Computed values

Task: estimate the rev-vdW-DF2 result for AlH2 adsorbed on Al/Ru-terminated RuAl(110).
Answer: shortest bond from adsorbate Al to surface Ru 2.44 Å, shortest bond from adsorbate Al to surface Al 2.88 Å, shortest bond from adsorbate H to surface Ru 1.67 Å and longest Al-H bond length within the adsorbate 1.97 Å